Relaxed structures from a DFT study of the gas-phase protolysis NbH3Cp2 + CH3OH → NbH2(CH3O)Cp2 + H2

They can include metastable forms and fragments. Learned potentials proposed many of the starting structures.

A free molecule (11 C, 15 H, 1 Nb and 1 O atoms, singlet), relaxed in ωB97X-D3(BJ):
28
pbc="F F F"
Nb -0.157 0.09 0.09
C 0.817 0.677 -2.776
H 1.734 0.66 -3.397
H 0.409 1.708 -2.799
H 0.066 0.027 -3.275
O 1.111 0.253 -1.484
C -1.915 -1.516 0.332
H -2.91 -1.242 0.677
C -1.481 -1.566 -1.032
H -2.078 -1.302 -1.903
C -0.164 -2.091 -1.048
H 0.461 -2.199 -1.931
C 0.259 -2.285 0.279
H 1.238 -2.643 0.594
C -0.837 -1.942 1.139
H -0.852 -2.037 2.223
C 1.606 1.668 0.753
H 2.377 1.887 0.02
C 1.619 0.586 1.651
H 2.435 -0.121 1.793
C 0.371 0.594 2.36
H 0.09 -0.083 3.164
C -0.407 1.667 1.872
H -1.38 1.979 2.245
C 0.347 2.312 0.837
H 0.027 3.176 0.258
H -1.065 1.061 -1.033
H -1.721 0.684 0.391
